Computed values

the RuB₂(1 1 0) surface [Pmmn, orthorhombic] (film 9.7 angstroms in thickness) was studied in LDA, where its work function equals 5.54 eV. the Ge₂Sb₂SeTe₄(0 1 0) surface [Cm, monoclinic] (film 11.8 angstroms in thickness) was studied in PBEsol, where its ionization potential equals 4.56 eV. Hf₅TaFe₄ [P4/mmm, tetragonal] was studied in optB88-vdW (remark: doubtful: it includes the strain energy of another functional's geometry), where its formation energy equals -0.25 eV/atom. Within r2SCAN+rVV10, the ZnVO₃(0 0 1) surface [P-1, triclinic] (film 10.0 angstroms in thickness) is found to have a magnetic moment of 0.20 μB/atom. Within PBEsol, IrSbS [Pca2₁, orthorhombic] is found to have a calculated band gap of 0.88 eV. Ba₂MoW₅Se₆ [Pm, monoclinic] was studied in r2SCAN, where its calculated band gap equals 0.00 eV. Within r2SCAN+D3(BJ)-ATM, the Rh₅AgIn₄(1 0 1) surface [P4/mmm, tetragonal] (film 9.4 angstroms in thickness) is found to have a surface energy of 2.15 J/m2. Mg on the Ga site in InGaAl₂O₆ [R3m, rhombohedral] (substitution level 1/4) was studied in PBEsol, where its substitution energy equals 0.33 eV. K2BaMnV2O8 [P-3m1] was studied in v2-sregTM, where its largest spin moment on one atom equals 4.422 μB. Within PBEsol, Na2SnI3Cl [Amm2] is found to have a formation energy of -1.19 eV/atom. Within optB86b-vdW, As substituting for Si in TiPdSi [Pnma] (1 in 16) (remark: doubtful: it includes the strain energy of another functional's geometry) is found to have a substitution energy of 0.19 eV. the Sc₂SbSe(11-20) surface [P-6m2, hexagonal] (film 5.9 angstroms in thickness) was studied in HSE06, where its density of states within about 0.2 eV of the Fermi level equals 0.340 states/eV per atom. Within vdW-DF-cx, the beta-SrHN(0 1 0) surface (film 3.9 angstroms in thickness) is found to have a calculated band gap of 1.14 eV. Within r2SCAN, Mg3Zn2 [Immm] is found to have a lattice constant a of 4.455 Å, a lattice constant b of 5.494 Å, a lattice constant c of 7.795 Å, a density of 3.545 g/cm³, a mean distance to the nearest neighbour of 2.655 Å and a shortest distance between two atoms of 2.466 Å. KPrTe₄ [P4/nbm, tetragonal] was studied in r2SCAN, where its density of states within about 0.4 eV of the Fermi level equals 0.795 states/eV per atom, its spin polarisation near the Fermi level equals 88.30 % and its largest spin moment on one atom equals 1.946 μB. Within HSEsol, a (101) slab of LaOBr (≈14 Å thick, La → Bi substitution at the outermost La sites) is found to have a calculated band gap of 3.38 eV.